First-principles data

Within SevenNet-0 (machine-learned potential), Ta5MoC6 (#12) is found to have a shear modulus (Hill average) of 108.8 GPa, a Young's modulus (Hill average) of 292.9 GPa, a Poisson's ratio (Hill average) of 0.346, a longitudinal speed of sound in a polycrystal of 5.891 km/s, a transverse speed of sound in a polycrystal of 2.857 km/s and an elastic Debye temperature of 428.0 K.
Within PBE, RuMoN2 (P-6m2) is found to have a volume of 10.3 Å³ per atom.